Calculated properties

Crystal  Symmetry  Theory  Remark  ΔH_mix relative to TiBi (P213) and TiSb (P213) [meV atom⁻¹]
Ti4BiSb3  R3, no. 146  DFT (LDA)  doubtful: it includes the strain energy of another functional's geometry  6.561